First-principles data

Crystal  Space group  Method  Heat of formation [eV/atom]  measured
PbHgF3  I4/mmm  HSE06  -1.88  -
Co6 P3 Sc1 Si1  P-6m2, #187  r2SCAN  -0.68  -
Li13 Sb3 Te2  I4/mmm, #139  PBEsol  -0.76  -
Ti3O5  C2/m  PBE  -2.95  formation enthalpy -2461 kJ/mol
Cu1 Ni2 O3  C2/m, #12  r2SCAN  -0.99  -
Ti3MnN  Pm-3m  PBE  -0.74  -
Cd1 Na1 Sb1  Pnma, #62  PBE  -0.34  -
Li1 Mn3 N1  Pm-3m, #221  r2SCAN  -0.27  -